Formula  Symmetry  System  Theory  Remark  Result
ZrN  Fm-3m  slip by 1/2[1-10] on (110), 3% tensile strain normal to the plane, including the work done against the constant normal stress  r2SCAN  not checked against measurements  unstable stacking fault energy γ<sub>usf</sub> with relaxation only normal to the slip plane 952 mJ/m²; fractional slip displacement at the energy maximum, relaxed only along the plane normal 0.31; ideal shear strength (atoms relaxed only normal to the slip plane) 16.95 GPa
AlAs  F-43m  slip by 1/2[1-10] on (111), shuffle set  PBEsol on r2SCAN geometries  not checked against measurements  unstable stacking fault energy γ<sub>usf</sub> with in-plane relaxation also allowed 912 mJ/m²
Ag  Fm-3m  slip by 1/6[11-2] on (111)  LDA on r2SCAN geometries  not checked against measurements  unstable stacking fault energy γ<sub>usf</sub> with relaxation only normal to the slip plane 131 mJ/m²; generalised stacking fault energy at complete slip, with relaxation restricted to the normal direction 29.3 mJ/m²
C  Fd-3m  slip by 1/2[1-10] on (111), in the shuffle set, with 10×10²⁰ free holes per cm³  LDA on r2SCAN geometries  not checked against measurements  unstable stacking fault energy γ<sub>usf</sub> with in-plane relaxation also allowed 9012 mJ/m²
Cd  P6<sub>3</sub>/mmc  slip by 1/3[-12-10] on (10-11)  PBEsol on r2SCAN geometries  not checked against measurements  unstable stacking fault energy γ<sub>usf</sub> with relaxation only normal to the slip plane 332 mJ/m²
HfB<sub>2</sub>  P6/mmm  slip by 1/3[11-2-3] on (01-11), slip between atomic layers separated by 1.43 Å  r2SCAN  not checked against measurements  unstable stacking fault energy γ<sub>usf</sub> with relaxation only normal to the slip plane 4393 mJ/m²; fractional slip displacement at the energy maximum, relaxed only along the plane normal 0.5; ideal shear strength (atoms relaxed only normal to the slip plane) 45.18 GPa
TiAl  P4/mmm  slip by 1/2[1-10] on (111), ε<sub>∥</sub> = −2% (biaxial, in-plane, tension positive)  r2SCAN  not checked against measurements; a lower, probably false magnetic state was set aside  unstable stacking fault energy γ<sub>usf</sub> with relaxation only normal to the slip plane 969 mJ/m²; fractional slip displacement at the energy maximum, relaxed only along the plane normal 0.5
SiC  F-43m  slip by 1/2[110] on (001), slip between atomic layers separated by 1.09 Å  PBEsol on r2SCAN geometries  not checked against measurements  unstable stacking fault energy γ<sub>usf</sub> with relaxation only normal to the slip plane 6811 mJ/m²